Simulation summary

formula, space group, system, functional, conduction band minimum below the vacuum level [eV]
Rb2CrCl4, I4/mmm, "(100) surface, 5.0 Å film", HSE06 hybrid DFT, 2.77